Computed values

| compound | case | functional | remark | result |
|---|---|---|---|---|
| gas-phase ligand exchange via proton transfer Al(C2H5)3 + CH3C(O)OH → Al(CH3C(O)O)(C2H5)2 + C2H6 | - | transition-state theory with Eckart tunneling on PBE0-D3(BJ)//ωB97X-D3(BJ) | the same calculation in ωB97M-V missed its lab check on rates; in ωB97M-V at 300 °C it's limited by collisions, so only an upper bound; overstated, as the saddle lies below the reactants | log10(k_∞/cm³ molecule⁻¹ s⁻¹) at 100 °C -9.5; log10(k_∞/cm³ molecule⁻¹ s⁻¹) at 200 °C -9.4; log10(k_∞/cm³ molecule⁻¹ s⁻¹) at 300 °C -9.4; log10(k_∞/cm³ molecule⁻¹ s⁻¹) at 400 °C -9.4 |
| gas-phase protonolysis of (EtCp)Rh(CO)2 by HBr, giving RhBr(CO)2 and EtCpH | EtCpH: 1-ethylcyclopentadiene | transition-state theory with Eckart tunneling on PBE0-D3(BJ)//ωB97X-D3(BJ) | the same calculation in ωB97M-V missed its lab check on rates | log10(k_∞/cm³ molecule⁻¹ s⁻¹) at 100 °C -23.2; log10(k_∞/cm³ molecule⁻¹ s⁻¹) at 200 °C -21.2; log10(k_∞/cm³ molecule⁻¹ s⁻¹) at 300 °C -19.9; log10(k_∞/cm³ molecule⁻¹ s⁻¹) at 400 °C -19.0 |
| gas-phase protolysis MoCp2Cl2 + HCl → MoCpCl3 + CpH | - | transition-state theory with Eckart tunneling on r²SCAN-D4//ωB97X-D3(BJ) | the same calculation in ωB97M-V missed its lab check on rates; part of the path wasn't followed, so the barrier may be higher; needs a change of spin, so may be far slower; another path, which needs no crossing of spins, may set the rate | log10 k (k in cm³ molecule⁻¹ s⁻¹, 100 °C, triplet path, high-pressure limit) -25.7; log10 k (k in cm³ molecule⁻¹ s⁻¹, 200 °C, triplet path, high-pressure limit) -23.0; log10 k (k in cm³ molecule⁻¹ s⁻¹, 300 °C, triplet path, high-pressure limit) -21.2; log10 k (k in cm³ molecule⁻¹ s⁻¹, 400 °C, triplet path, high-pressure limit) -19.9 |
| gas-phase reaction BF(CH3)2 + HF → BF2CH3 + CH4 | - | transition-state theory with Eckart tunneling on r²SCAN-D4//ωB97X-D3(BJ) | the same calculation in ωB97M-V missed its lab check on rates | log10(k_∞/cm³ molecule⁻¹ s⁻¹) at 100 °C -23.0; log10(k_∞/cm³ molecule⁻¹ s⁻¹) at 200 °C -20.9; log10(k_∞/cm³ molecule⁻¹ s⁻¹) at 300 °C -19.5; log10(k_∞/cm³ molecule⁻¹ s⁻¹) at 400 °C -18.5 |
| abstraction ZrF4(g) + SiCl3(g) → ZrF3(g) + SiCl3F(g) | - | transition-state theory with Eckart tunneling on PW6B95-D3(BJ)//ωB97X-D3(BJ) | not checked against measurements | log10(k_∞/cm³ molecule⁻¹ s⁻¹) at 100 °C -17.3; log10(k_∞/cm³ molecule⁻¹ s⁻¹) at 200 °C -16.7; log10(k_∞/cm³ molecule⁻¹ s⁻¹) at 300 °C -16.3; log10(k_∞/cm³ molecule⁻¹ s⁻¹) at 400 °C -16.0 |
| gas-phase reaction WOCl3F + HCl → WOCl4 + HF | - | transition-state theory with Eckart tunneling on PW6B95-D3(BJ)//ωB97X-D3(BJ) | the same calculation in ωB97M-V missed its lab check on rates | log10(k_∞/cm³ molecule⁻¹ s⁻¹) at 100 °C -20.6; log10(k_∞/cm³ molecule⁻¹ s⁻¹) at 200 °C -19.1; log10(k_∞/cm³ molecule⁻¹ s⁻¹) at 300 °C -18.2; log10(k_∞/cm³ molecule⁻¹ s⁻¹) at 400 °C -17.5 |
| gas-phase ligand-exchange reaction SiH3Br + AlH3 → SiH4 + AlH2Br | - | transition-state theory with Eckart tunneling on PBE0-D3(BJ)//ωB97X-D3(BJ) | not checked against measurements; overstated, as the saddle lies below the reactants | log10(k_∞/cm³ molecule⁻¹ s⁻¹) at 100 °C -11.5; log10(k_∞/cm³ molecule⁻¹ s⁻¹) at 200 °C -11.7; log10(k_∞/cm³ molecule⁻¹ s⁻¹) at 300 °C -11.8; log10(k_∞/cm³ molecule⁻¹ s⁻¹) at 400 °C -11.8 |
| gas-phase ligand-exchange reaction SiH2I2 + In(CH3)3 → SiHI2CH3 + InH(CH3)2 | - | transition-state theory with Eckart tunneling on PW6B95-D3(BJ)//ωB97X-D3(BJ) | not checked against measurements; part of the path wasn't followed, so the barrier may be higher | log10(k_∞/cm³ molecule⁻¹ s⁻¹) at 100 °C -25.8; log10(k_∞/cm³ molecule⁻¹ s⁻¹) at 200 °C -23.8; log10(k_∞/cm³ molecule⁻¹ s⁻¹) at 300 °C -22.4; log10(k_∞/cm³ molecule⁻¹ s⁻¹) at 400 °C -21.4 |
| gas-phase reaction Hf(CH3O)I3 + CH3OH → Hf(CH3O)2I2 + HI | - | transition-state theory with Eckart tunneling on ωB97M-V//ωB97X-D3(BJ) | this method missed its lab check on rates | log10(k_∞/cm³ molecule⁻¹ s⁻¹) at 100 °C -15.0; log10(k_∞/cm³ molecule⁻¹ s⁻¹) at 200 °C -14.8; log10(k_∞/cm³ molecule⁻¹ s⁻¹) at 300 °C -14.7; log10(k_∞/cm³ molecule⁻¹ s⁻¹) at 400 °C -14.5 |
| Cu(dmap)2 + CH3 → Cu(CH3N(CH3)CH2C(CH3)O)(dmap) + CH4 (gas-phase abstraction) | dmap: 1-dimethylamino-2-propoxide | transition-state theory with Eckart tunneling on PBE0-D3(BJ)//ωB97X-D3(BJ) | not checked against measurements; spin-contaminated | log10(k_∞/cm³ molecule⁻¹ s⁻¹) at 100 °C -14.2; log10(k_∞/cm³ molecule⁻¹ s⁻¹) at 200 °C -14.0; log10(k_∞/cm³ molecule⁻¹ s⁻¹) at 300 °C -13.8; log10(k_∞/cm³ molecule⁻¹ s⁻¹) at 400 °C -13.7 |
| gas-phase ligand exchange MoO2(acac)2 + SiH2I2 → MoO2(acac)I + SiH2IOC(CH3)(CHC(CH3)(O)) | acac: acetylacetonate | transition-state theory with Eckart tunneling on ωB97M-V//ωB97X-D3(BJ) | not checked against measurements; a far lower saddle may exist | log10(k_∞/cm³ molecule⁻¹ s⁻¹) at 100 °C -21.0; log10(k_∞/cm³ molecule⁻¹ s⁻¹) at 200 °C -20.2; log10(k_∞/cm³ molecule⁻¹ s⁻¹) at 300 °C -19.6; log10(k_∞/cm³ molecule⁻¹ s⁻¹) at 400 °C -19.1 |
| gas-phase abstraction Ru(CH2CHCHCH2)(PhEt) + O → Ru(cyclo[C(CHCH3)CHCHCHCHCH])(CH2CHCHCH2) + OH | PhEt: ethylbenzene | transition-state theory with Eckart tunneling on r²SCAN-D4//ωB97X-D3(BJ) (ωB97X-V for some structures) | not checked against measurements; in ωB97M-V at 300 °C it's limited by collisions, so only an upper bound; overstated, as the saddle lies below the reactants; the pair may be trapped as a complex | log10(k_∞/cm³ molecule⁻¹ s⁻¹) at 100 °C -9.2; log10(k_∞/cm³ molecule⁻¹ s⁻¹) at 200 °C -9.2; log10(k_∞/cm³ molecule⁻¹ s⁻¹) at 300 °C -9.2; log10(k_∞/cm³ molecule⁻¹ s⁻¹) at 400 °C -9.1 |
| gas-phase insertion Pt(MeCp)(CH3)3 + GeH2 → Pt(GeH2CH3)(MeCp)(CH3)2 | - | transition-state theory with Eckart tunneling on PBE0-D3(BJ)//ωB97X-D3(BJ) | the same calculation in ωB97M-V missed its lab check on rates; part of the path wasn't followed, so the barrier may be higher; overstated, as the saddle lies below the reactants; may be far slower at low pressure | log10(k_∞/cm³ molecule⁻¹ s⁻¹) at 100 °C -10.3; log10(k_∞/cm³ molecule⁻¹ s⁻¹) at 200 °C -11.1; log10(k_∞/cm³ molecule⁻¹ s⁻¹) at 300 °C -11.6; log10(k_∞/cm³ molecule⁻¹ s⁻¹) at 400 °C -11.9 |
| the gas-phase silylation Ta(CH3O)5 + SiH4 → Ta(CH3O)4(SiH3) + CH3OH | - | transition-state theory with Eckart tunneling on PW6B95-D3(BJ)//ωB97X-D3(BJ) | not checked against measurements | log10(k_∞/cm³ molecule⁻¹ s⁻¹) at 100 °C -31.5; log10(k_∞/cm³ molecule⁻¹ s⁻¹) at 200 °C -27.7; log10(k_∞/cm³ molecule⁻¹ s⁻¹) at 300 °C -25.2; log10(k_∞/cm³ molecule⁻¹ s⁻¹) at 400 °C -23.4 |
| gas-phase reaction TiBr4 + CH3CH2OH → Ti(CH3CH2O)Br3 + HBr | - | transition-state theory with Eckart tunneling on PBE0-D3(BJ)//ωB97X-D3(BJ) | the same calculation in ωB97M-V missed its lab check on rates | log10(k_∞/cm³ molecule⁻¹ s⁻¹) at 100 °C -15.8; log10(k_∞/cm³ molecule⁻¹ s⁻¹) at 200 °C -15.5; log10(k_∞/cm³ molecule⁻¹ s⁻¹) at 300 °C -15.3; log10(k_∞/cm³ molecule⁻¹ s⁻¹) at 400 °C -15.1 |
| gas-phase ligand-exchange reaction SiF4 + SiH2Cl2 → SiHF3 + SiHCl2F | - | transition-state theory with Eckart tunneling on ωB97M-V//ωB97X-D3(BJ) | not checked against measurements | log10(k_∞/cm³ molecule⁻¹ s⁻¹) at 100 °C -37.9; log10(k_∞/cm³ molecule⁻¹ s⁻¹) at 200 °C -32.9; log10(k_∞/cm³ molecule⁻¹ s⁻¹) at 300 °C -29.6; log10(k_∞/cm³ molecule⁻¹ s⁻¹) at 400 °C -27.2 |
| the gas-phase oxidative addition Pt(CH3)2(CO)2 + SiH2Cl2 → Pt(SiH2Cl)(CH3)2Cl(CO)2 | - | transition-state theory with Eckart tunneling on ωB97M-V//ωB97X-D3(BJ) | this method missed its lab check on rates; part of the path wasn't followed, so the barrier may be higher; may be far slower at low pressure | log10(k_∞/cm³ molecule⁻¹ s⁻¹) at 100 °C -38.7; log10(k_∞/cm³ molecule⁻¹ s⁻¹) at 200 °C -33.7; log10(k_∞/cm³ molecule⁻¹ s⁻¹) at 300 °C -30.5; log10(k_∞/cm³ molecule⁻¹ s⁻¹) at 400 °C -28.2 |
| gas-phase reaction WO(NH2)2F2 + NH3 → WO(NH2)3F + HF | - | transition-state theory with Eckart tunneling on r²SCAN-D4//ωB97X-D3(BJ) | the same calculation in ωB97M-V missed its lab check on rates | log10(k_∞/cm³ molecule⁻¹ s⁻¹) at 100 °C -18.7; log10(k_∞/cm³ molecule⁻¹ s⁻¹) at 200 °C -17.6; log10(k_∞/cm³ molecule⁻¹ s⁻¹) at 300 °C -16.8; log10(k_∞/cm³ molecule⁻¹ s⁻¹) at 400 °C -16.3 |
| gas-phase reaction W(CH3)6 + HCOOH → W(HCOO)(CH3)5 + CH4 | - | transition-state theory with Eckart tunneling on PW6B95-D3(BJ)//ωB97X-D3(BJ) | the same calculation in ωB97M-V missed its lab check on rates | log10(k_∞/cm³ molecule⁻¹ s⁻¹) at 100 °C -18.7; log10(k_∞/cm³ molecule⁻¹ s⁻¹) at 200 °C -18.2; log10(k_∞/cm³ molecule⁻¹ s⁻¹) at 300 °C -17.9; log10(k_∞/cm³ molecule⁻¹ s⁻¹) at 400 °C -17.6 |
| the gas-phase oxidative addition Mo(C6H6)(CO)2 + CH4 → MoH(C6H6)(CH3)(CO)2 | - | transition-state theory with Eckart tunneling on r²SCAN-D4//ωB97X-D3(BJ) | the same calculation in ωB97M-V missed its lab check on rates; part of the path wasn't followed, so the barrier may be higher; may be far slower at low pressure | log10(k_∞/cm³ molecule⁻¹ s⁻¹) at 100 °C -16.4; log10(k_∞/cm³ molecule⁻¹ s⁻¹) at 200 °C -15.6; log10(k_∞/cm³ molecule⁻¹ s⁻¹) at 300 °C -15.0; log10(k_∞/cm³ molecule⁻¹ s⁻¹) at 400 °C -14.6 |
| the gas-phase protolysis Ru(OH)2Cl2 + H2O → Ru(OH)3Cl + HCl | - | transition-state theory with Eckart tunneling on ωB97M-V//ωB97X-D3(BJ) | this method missed its lab check on rates; overstated, as the saddle lies below the reactants | log10(k_∞/cm³ molecule⁻¹ s⁻¹) at 100 °C -13.0; log10(k_∞/cm³ molecule⁻¹ s⁻¹) at 200 °C -13.1; log10(k_∞/cm³ molecule⁻¹ s⁻¹) at 300 °C -13.2; log10(k_∞/cm³ molecule⁻¹ s⁻¹) at 400 °C -13.3 |
| gas-phase reaction SiHCl3 + CH3CH2OH → SiHCl2OCH2CH3 + HCl | - | transition-state theory with Eckart tunneling on CCSD(T)//ωB97X-D3(BJ) | the same calculation in ωB97M-V missed its lab check on rates; part of the path wasn't followed, so the barrier may be higher | log10(k_∞/cm³ molecule⁻¹ s⁻¹) at 100 °C -22.2; log10(k_∞/cm³ molecule⁻¹ s⁻¹) at 200 °C -20.7; log10(k_∞/cm³ molecule⁻¹ s⁻¹) at 300 °C -19.7; log10(k_∞/cm³ molecule⁻¹ s⁻¹) at 400 °C -19.0 |
| gas-phase reaction Ru(C2H5)Cp(CO)2 + SiF(OH)(OSiH3)2 → Ru(OSiF(OSiH3)2)Cp(CO)2 + C2H6 | second reactant: a molecular model of a silanol beside a fluoride; surface modeled: silica | transition-state theory with Eckart tunneling on ωB97M-V//ωB97X-D3(BJ) | not checked against measurements; one step's saddle wasn't found in DFT | log10(k_∞/cm³ molecule⁻¹ s⁻¹) at 100 °C -32.6; log10(k_∞/cm³ molecule⁻¹ s⁻¹) at 200 °C -29.4; log10(k_∞/cm³ molecule⁻¹ s⁻¹) at 300 °C -27.3; log10(k_∞/cm³ molecule⁻¹ s⁻¹) at 400 °C -25.7 |
| the gas-phase abstraction HfI4 + SiCl3 → HfI3 + SiCl3I | - | transition-state theory with Eckart tunneling on PBE0-D3(BJ)//ωB97X-D3(BJ) | not checked against measurements; part of the path wasn't followed, so the barrier may be higher; strong spin-orbit coupling is left out | log10(k_∞/cm³ molecule⁻¹ s⁻¹) at 100 °C -16.5; log10(k_∞/cm³ molecule⁻¹ s⁻¹) at 200 °C -15.6; log10(k_∞/cm³ molecule⁻¹ s⁻¹) at 300 °C -15.4; log10(k_∞/cm³ molecule⁻¹ s⁻¹) at 400 °C -15.2 |